Task: estimate the ωB97M-V/SMD//B3LYP-D4 result for the Ge–H oxidation reaction between GeF3-H and H2O2 in water (1 M etchant, +3 explicit H2O, multi-step oxidation) (remark: this method missed its lab check).
Answer: electronic energy of the reactant complex relative to the separated reactants -12.5 kJ/mol, electronic energy of the first transition state relative to the separated reactants (2 Ge-O bonds form) 3.4 kJ/mol, electronic energy of the first intermediate relative to the separated reactants (adduct) -49.4 kJ/mol, electronic energy of the second transition state relative to the separated reactants (H transfer) -24.4 kJ/mol, electronic energy of the second intermediate relative to the separated reactants (adduct) -24.8 kJ/mol and electronic energy of the product complex relative to the separated reactants -448.0 kJ/mol

Q: What does HSE06 (relaxed in HSE06) give for F on O's site in amorphous InGaZnO4 of low density (5.53 g/cm³) (at an O site originally bonded to Ga at 1.90 Å, Zn at 2.02 Å, In at 2.11 Å, Zn at 2.12 Å) (remark: a learned potential made the glass; not checked against measurements; one site in one model; the ion has left its site, so it's more like an interstitial near a neutral vacancy; includes a lasting rearrangement of the glass)?
A: The transition level below conduction band (+1/-1) is -0.32 eV.